- In3GaP3As in Amm2, orthorhombic, Ti_Ga, 1 in every 4 substituted: LDA (remark: doubtful: it includes the strain energy of another functional's geometry) substitutional energy 0.5 eV
- MgCu2SiS4 in Pmn2_1, orthorhombic, W_Cu, 1 in every 8 substituted: r²SCAN+rVV10 (remark: doubtful: it includes the strain energy of another functional's geometry) substitutional energy 4.9 eV
- Ni2GaO4 in I41/amd, Co substituting for Ni, 1 in 8: r²SCAN+rVV10 (remark: doubtful: it includes the strain energy of another functional's geometry) substitutional energy -0.8 eV
- Ca4Ni in R-3m, rhombohedral, Co_Ni, 1 in every 7 substituted: HSE06 substitutional energy 1.7 eV
- AlPS3Se in P1, triclinic, Br_S (site 2 of 3), 1 in every 18 substituted: rev-vdW-DF2 (remark: doubtful: it includes the strain energy of another functional's geometry) substitutional energy 0.6 eV
- Ba3SSe2 in P-3m1, Br substituting for S, 1 in 4: LDA (remark: doubtful: it includes the strain energy of another functional's geometry) substitutional energy 0.2 eV
- HfS3 in P2_1/m, monoclinic, La_Hf, 1 in every 8 substituted: r²SCAN+D3(BJ)-ATM substitutional energy 0.3 eV
- CdZn2S3 in P6_3mc, hexagonal, Mg_Zn (site 2 of 2), 1 in every 16 substituted: PET-OMat-S (machine-learned potential) substitutional energy -1.2 eV
- VAl12 in Im-3, cubic, Hg_Al, 1 in every 24 substituted: r²SCAN+SOC (remark: doubtful: it includes the strain energy of another functional's geometry) substitutional energy 0.6 eV
- pyrite-type RuO2, Cu_Ru, 1 in every 8 substituted: LDA (remark: doubtful: it includes the strain energy of another functional's geometry) substitutional energy 2.1 eV
- CaCuBN in P4/nmm, Na substituting for Ca, 1 in 8: HSE06 substitutional energy 1.9 eV
- TiRh3 in Pm-3m, cubic, Ge_Ti, 1 in every 8 substituted: HSE06 (remark: doubtful: it includes the strain energy of another functional's geometry) substitutional energy 1.4 eV
- Cu2GeS3 in Imm2, orthorhombic, Sb_S (next to 3 Cu and 1 Ge), 1 in every 15 substituted: r²SCAN+SOC (remark: doubtful: it includes the strain energy of another functional's geometry) substitutional energy 2.1 eV
- Cd3Zn3S2Se4 in Pm, monoclinic, Te_S (next to 2 Cd and 2 Zn), 1 in every 4 substituted: PET-MAD-S 1.6 (machine-learned potential) substitutional energy 1.0 eV
- Sn3PtS4Se4 in Pm, monoclinic, Al_Sn (next to 3 S and 3 Se), 1 in every 6 substituted: optB88-vdW (remark: doubtful: it includes the strain energy of another functional's geometry) substitutional energy -0.8 eV
- tetragonal PdS, Ca_Pd (site 3 of 3), 1 in every 16 substituted: vdW-DF3-opt2 (remark: doubtful: it includes the strain energy of another functional's geometry) substitutional energy -2.5 eV